DFT results

## clean (110) surface of InAs, reaction Ti(NMe2)4 → Ti(NMe2)3* + NMe2* (dissociative adsorption), 1.57 nm² cell
r2SCAN+rVV10 results
remark: the saddle covers only a later part of the step
R(Ti-As) in the transition-state geometry, new bond: 2.66 Å
R(N-In) in the transition-state geometry, new bond: 2.14 Å
TS bond length of the Ti–N bond that is cleaved: 3.06 Å
lower bound on ν_imag at the transition state: 35 cm-1